Calculated properties

Compound	System	Functional	Remark	Thermochemical threshold at 0 K [eV]
gas-phase dissociative ionization e⁻ + nBuOH → nBu + OH⁺ + 2 e⁻	parent molecule: 1-butanol	B2GP-PLYP-D3(BJ)//ωB97X-D3(BJ)	this method's mean absolute error is over its lab check's limit	16.81
reaction TiF4(C2H4)(g) + e⁻ → TiF3(C2H4)⁻(g) + F(g)	-	B2GP-PLYP-D3(BJ)//ωB97X-D3(BJ)	not checked against measurements	3.32
electron-impact ion-pair formation of Pd⁺ and O⁻ from gas-phase PdO	-	r2SCAN-D4//ωB97X-D3(BJ)	not checked against measurements; includes a large, rough spin-orbit shift	9.80
gas-phase dissociative ionization e⁻ + Mo(NtBu)2Cl2 → Mo(NtBu)Cl2 + NtBu⁺ (rearranged) + 2 e⁻	-	B2GP-PLYP-D3(BJ)//ωB97X-D3(BJ)	not checked against measurements; the double hybrid and the other functionals disagree	11.15
ion-pair production in the gas phase (e + CrF2 → CrF⁺ + F⁻ + e)	-	B2GP-PLYP-D3(BJ)//ωB97X-D3(BJ)	not checked against measurements	9.76
gas-phase ion-pair formation e⁻ + SnEtCl → SnCl⁻ + C2H5⁺ + e⁻	-	ωB97M-V//ωB97X-D3(BJ)	not checked against measurements	8.84
gas-phase DI channel e⁻ + ScCl3(PH3) → 2e⁻ + ScCl2(PH3)⁺ + Cl	-	B2GP-PLYP-D3(BJ)//ωB97X-D3(BJ)	not checked against measurements	11.57
gas-phase dissociative electron attachment e⁻ + Ti(NMe2)2(OH)2 → Ti(NMe2)2(OH)⁻ + OH	-	PBE0-D3(BJ)//ωB97X-D3(BJ)	not checked against measurements; a ground state's spin is unsure	4.75
gas-phase dissociative electron attachment e⁻ + Zn(MeCp)2 → Zn(MeCp) + MeCp⁻	-	r2SCAN-D4//ωB97X-D3(BJ)	not checked against measurements	0.85
gas-phase ion-pair formation e⁻ + ZnH(tBu) → Zn(tBu)⁺ + H⁻ + e⁻	-	CCSD(T)//ωB97X-D3(BJ)	not checked against measurements	9.10
electron-impact ion-pair formation from gas-phase Ti(SiH3)Cl3 giving rearranged Ti(SiH3)Cl2⁺ and Cl⁻	-	CCSD(T)//ωB97X-D3(BJ)	not checked against measurements; some of this molecule's thresholds have a large triples correction	8.81
gas-phase dissociative electron attachment e⁻ + Ge(OEt)4 → Ge(OEt)3 + OEt⁻	-	PBE0-D3(BJ)//ωB97X-D3(BJ)	not checked against measurements	2.19
the gas-phase dissociative electron attachment e⁻ + SiH(NEt2)2 → SiH(NEt2)⁻ + NEt2	-	ωB97M-V//ωB97X-D3(BJ)	not checked against measurements	2.04
the gas-phase ion-pair formation e⁻ + SOF2 → SOF⁺ + F⁻ + e⁻	-	PBE0-D3(BJ)//ωB97X-D3(BJ)	not checked against measurements	10.62
ion-pair production in the gas phase (e + CuCl(C2H4) → Cu(C2H4)⁺ + Cl⁻ + e)	-	r2SCAN-D4//ωB97X-D3(BJ)	not checked against measurements	7.86
gas-phase dissociative ionization e⁻ + Al(vinyl)Cl2 → Al(vinyl)Cl + Cl⁺ + 2 e⁻	-	PBE0-D3(BJ)//ωB97X-D3(BJ)	not checked against measurements	17.96
CFClI + F⁻ channel of DEA to gaseous CF2ClI	-	CCSD(T)//ωB97X-D3(BJ)	not checked against measurements	1.45
gas-phase reaction e + MgF(NH2) → Mg(NH2) + F⁺ + 2e	-	B2GP-PLYP-D3(BJ)//ωB97X-D3(BJ)	not checked against measurements	23.41
the gas-phase ion-pair formation e⁻ + YCl3(SMe2) → YCl2(SMe2)⁺ + Cl⁻ + e⁻	-	B2GP-PLYP-D3(BJ)//ωB97X-D3(BJ)	not checked against measurements	7.64
the gas-phase dissociative electron attachment e⁻ + SiF3(StBu) → SiF3⁻ + StBu	-	ωB97M-V//ωB97X-D3(BJ)	not checked against measurements	1.60
gas-phase dissociative ionization e⁻ + 2-C4F8 → CF3CFCCF3⁺ (rearranged) + F + 2 e⁻	parent molecule: (E)-octafluoro-2-butene	PBE0-D3(BJ)//ωB97X-D3(BJ)	-	13.05
ion-pair production in the gas phase (e + AlCl2(NH2) → AlCl(NH2)⁺ + Cl⁻ + e)	-	ωB97M-V//ωB97X-D3(BJ)	not checked against measurements	8.76
reaction InFI2(g) + e⁻ → InFI⁻(g) + I(g)	-	PBE0-D3(BJ)//ωB97X-D3(BJ)	not checked against measurements	-0.60
gas-phase DI channel e⁻ + SiCl2(NH2)2 → 2e⁻ + SiCl(NH2)2⁺ + Cl	-	CCSD(T)//ωB97X-D3(BJ)	not checked against measurements	11.11
ReCl2 + O⁻ channel of DEA to gaseous ReOCl2	-	r2SCAN-D4//ωB97X-D3(BJ)	not checked against measurements	5.29
ion-pair production in the gas phase (e + YCl2Br → YClBr⁺ + Cl⁻ + e)	-	B2GP-PLYP-D3(BJ)//ωB97X-D3(BJ)	not checked against measurements	8.31
gas-phase dissociative ionization e⁻ + PhOMe → OPh⁺ + CH3 + 2 e⁻	parent molecule: anisole	r2SCAN-D4//ωB97X-D3(BJ)	-	11.17
gas-phase ion-pair formation e⁻ + AsCl2(NHMe) → AsCl2⁻ + NHMe⁺ (rearranged) + e⁻	-	CCSD(T)//ωB97X-D3(BJ)	not checked against measurements; a ground state's spin is unsure	7.00
gas-phase dissociative electron attachment e⁻ + Ti(NHMe)(OMe)3 → Ti(OMe)3⁻ + NHMe	-	PBE0-D3(BJ)//ωB97X-D3(BJ)	not checked against measurements	3.15
dissociative ionization of gaseous TiF4(NH3) to TiF4⁺ + NH3 + 2e⁻ by electron impact	-	ωB97M-V//ωB97X-D3(BJ)	not checked against measurements	15.13
the gas-phase ion-pair formation e⁻ + RhMeCl2 → RhMeCl⁺ + Cl⁻ + e⁻	-	B2GP-PLYP-D3(BJ)//ωB97X-D3(BJ)	not checked against measurements; a ground state's spin is unsure	8.12
gas-phase dissociative electron attachment e⁻ + CoCp(N2) → Co(N2) + Cp⁻	-	PBE0-D3(BJ)//ωB97X-D3(BJ)	not checked against measurements; a ground state's spin is unsure	1.96